First-principles data

We ran RPBE on Si diffusion along the Σ3 (110) twist grain boundary in bcc W (remark: the same calculation in r2SCAN missed its lab check) and found that its vacancy-mediated migration barrier of substitutional Si on W sites along [1-12], as an Si–vacancy pair is 1.75 eV and its vacancy-mediated migration barrier of substitutional Si on W sites along [1-1-1], as an Si–vacancy pair is 1.75 eV.